Formula  Symmetry  lab value  Functional  Remark  Result
RbSrBi  P4/nmm  -  DFT-HSE06  -  formation energy -0.79 eV per atom
La3MnPO3Te  P4/nmm  -  DFT-r2SCAN  -  net magnetic moment 0.00 μB per atom
VF4  P21/c  -  r2SCAN+U  -  net magnetic moment 0.00 μB per atom
orthorhombic Na3BiO4  Pmn21  -  DFT-r2SCAN  -  net magnetic moment 0.00 μB per atom
rhombohedral LiBiO3  R3c  -  DFT-r2SCAN  -  volume 11.6 Å³ per atom
tetragonal PuMn2Ge2  I4/mmm  -  DFT-r2SCAN  -  density 8.95 g/cm³; energy above competing phases -93 meV/atom; cohesive energy 4.01 eV/atom; states at Fermi level 0.45 per eV per atom
Eu2PO3N  P-3m1  -  r2SCAN+U, with Eu²⁺ and U = 5 eV  -  position of the lowest empty 4f level by r2SCAN+U 9.6 eV; position of the highest filled 4f level by r2SCAN+U -0.5 eV
CaMg2As2  P-3m1  -  DFT-HSE06  -  computed least direct gap 2.46 eV
hexagonal BiTeCl  P63mc  -  r2SCAN with spin-orbit coupling  -  spin splitting at the valence edge in r2SCAN 164 meV; Rashba coefficient of the valence edge in r2SCAN 1.96 eV Å; share of the valence edge's spins on one axis in r2SCAN 50 %; overall share of the valence edge's spins on one axis in r2SCAN 50 %; spin splitting at the conduction edge in r2SCAN 99 meV
orthorhombic InSnCl3  Cmcm  -  r2SCAN+rVV10  -  density 3.91 g/cm³; energy above competing phases 75 meV/atom; cohesive energy 3.10 eV/atom
triclinic Ti8O11  P1  -  r2SCAN+U  -  formation energy -2.99 eV per atom
orthorhombic V2Pt  Cmcm  -  DFT-PBE  -  formation energy -0.37 eV per atom
Fe5(PO4)3(OH)  P21  -  r2SCAN+U  -  formation energy -2.02 eV per atom
Na23Tb3Mn10O36  P1  -  r2SCAN+U  -  volume 10.9 Å³ per atom
monoclinic Na2MnH2O  Cc  -  DFT-r2SCAN  -  formation energy -0.82 eV per atom
AlPO4  P6cc  AlPO4 (hexagonal, P3121): formation enthalpy -1733 kJ/mol (298 K)  r2SCAN+rVV10  -  formation energy -2.84 eV per atom
orthorhombic Rb2AgNbS4  Pccm  -  r2SCAN+rVV10  -  formation energy -1.15 eV per atom
tetragonal SrRe2P2  I4/mmm  -  DFT-PBE  -  volume 19.2 Å³ per atom
monoclinic LaInF6  C2  -  DFT-r2SCAN  -  net magnetic moment 0.00 μB per atom
cubic Co5S8  F-43m  -  DFT-r2SCAN  -  density 4.46 g/cm³; energy above competing phases 52 meV/atom; cohesive energy 4.09 eV/atom; states at Fermi level 0.38 per eV per atom
tetragonal Ta3Ir4Pd  P4/mmm  -  DFT-r2SCAN  -  formation energy -0.59 eV per atom
orthorhombic Rb2VOF5  Imm2  -  DFT-HSE06  -  computed band gap 4.99 eV
Cs2TiSe3  Cmcm  -  DFT-PBE  -  volume 36.2 Å³ per atom
monoclinic Rb(HF)F·H2O  Cc  -  DFT-r2SCAN  -  net magnetic moment 0.00 μB per atom
rhombohedral Li3Sc3Nb2C4  R-3m  -  DFT-r2SCAN  -  states at Fermi level 0.31 per eV per atom
tetragonal LiBaN  I4/mmm  -  r2SCAN+rVV10  -  volume 20.7 Å³ per atom
tetragonal LiAgB2O4  I-4  -  r2SCAN+rVV10  -  volume 8.4 Å³ per atom
CsAgCl2  Pmmm  -  DFT-r2SCAN  -  density 4.16 g/cm³; cohesive energy 2.95 eV/atom
rhombohedral Nb2Ru3SnGe  R3m  -  DFT-r2SCAN  -  volume 16.7 Å³ per atom
rhombohedral Cu3Be2F13  R-3  -  DFT-r2SCAN  the magnetic order is undecided  net magnetic moment 0.11 μB per atom
hexagonal Ni2MnS3  P63/mcm  -  DFT-r2SCAN  -  volume 15.0 Å³ per atom
tetragonal LiPb2NbO5  P4mm  -  DFT-r2SCAN  -  formation energy -2.06 eV per atom